Calculated properties

| Formula | Symmetry | System | Theory | Remark | Ionization potential [eV] | observed |
|---|---|---|---|---|---|---|
| Sn2GeSe6 | P-31m | sheet, 1 layer | r2SCAN+rVV10 | - | 6.19 | - |
| InS | P63/mmc | sheet, 3 layers | PBE+D3 | - | 5.83 | - |
| beta-TaNO | #14 | (001) surface plane, 10.2 Å film | AM05 | - | 6.67 | - |
| alpha-quartz GeO2 | P3221 | (0001) surface, 9.4 Å film | PBE+D3(BJ) | - | 7.92 | - |
| tetragonal HfZrS₄ | #119 | (100) surface plane, 10.1 Å film | DFT-PBEsol | - | 6.11 | - |
| ZnH₂O₂ | - | neutral H-site vacancy in a sheet, 35-atom cell | DFT-PBE | doubtful | 3.83 | - |
| BiVC2 | P63mc | sheet, 1 layer | DFT (LDA) | doubtful | 6.29 | - |
| Sn₂Pt₂S₄TeSe₃ | - | two-dimensional structure | DFT-PBEsol | doubtful | 5.20 | - |
| orthorhombic Ga₂AlN₃ | #44 | (010) surface plane, 9.5 Å film | DFT-r2SCAN | - | 6.12 | - |
| 1T-SnSe₂ | #164 | two-dimensional structure, 2 layers | HSE06@PBE | - | 6.36 | - |
| monoclinic YTaO₄ | #4 | (100) surface plane, 10.2 Å film | HSE06@PBE | - | 7.97 | - |
| cubic BSb | - | (110) surface plane, 9.2 Å film | HSE03 | - | 5.02 | - |
| BAlP2 | R3m | (11-20) surface, 3.5 Å film | revTPSS | - | 5.72 | - |
| monoclinic CuTe₂Cl | #14 | two-dimensional structure, 2 layers | PBE+D3(BJ) | - | 5.03 | - |
| B4 MgO | - | (112̄0) surface plane, 16.5 Å film | r2SCAN+D4 | - | 5.86 | MgO (Fm-3m): ionisation energy 9.1 eV (UPS) |
| KMgBi | - | (100)-oriented slab, about 7 Å thick (on the ordered crystal's own axes), with Tl for the outermost K | DFT-HSE06 | - | 4.65 | - |
| InBP₂ | - | (112̄0)-oriented slab, about 7 Å thick (on the ordered crystal's own axes), with Sb for the outermost P | DFT-HSE06 | - | 4.98 | - |
| Hg2ZnSTe2 | Imm2 | (010) surface, 6.6 Å film | DFT-PBEsol | - | 4.86 | - |
| monoclinic In₃GaSe₄ | #6 | two-dimensional structure, 2 layers | DFT-HSE06 | doubtful | 6.12 | - |
| Sn3SSe5 | P31m | sheet, 1 layer | r2SCAN+rVV10 | doubtful | 6.47 | - |
| tetragonal RbNaF₂ | #123 | (110) surface plane, 10.6 Å film | DFT-r2SCAN | - | 5.80 | - |
| In3AsSb2 | Imm2 | (010) surface, 13.5 Å film | PBE+D4 | - | 4.55 | - |
| 3C-AlN | - | (110) surface plane, 6.2 Å film | SCAN | - | 5.97 | AlN (P63mc): ionisation energy 9.5 eV (air-exposed epitaxial film, unchanged after sputter and anneal, synchrotron ARUPS) |
| MoSeTe | - | sheet | DFT-PBE | doubtful | 5.14 | - |
| 3C-SiC | - | (110) surface plane, 13.9 Å film, hydrogen-capped | TPSS | - | 5.10 | - |
| Bi2Te2Se | R-3m | sheet, 2 layers | PBE+D3(BJ) | - | 5.07 | - |
| hexagonal diamond Si | - | (101̄0) surface plane, 13.3 Å film, hydrogen-capped | HSEsol | - | 4.92 | - |
| monoclinic SbPO₄ | #11 | (010) surface plane, 10.9 Å film | DFT-r2SCAN | - | 7.06 | - |
| wurtzite LiI | - | (101̄0) surface plane, 4.0 Å film | PBE+D3(BJ) | - | 6.45 | LiI (Fm-3m): ionisation energy 7.3 eV (photoemission threshold) |
| brucite (MgH₂O₂) | - | two-dimensional structure, 2 layers | PBE+rVV10L | - | 4.47 | - |
| ZrTiO₄ | - | (100)-oriented slab, about 8 Å thick, with S for the outermost O | PBE+U | - | 7.20 | - |
| AlBN₂ | - | (112̄0)-oriented slab, about 7 Å thick ({110} on the underlying cubic axes) | DFT-PBEsol | - | 4.87 | - |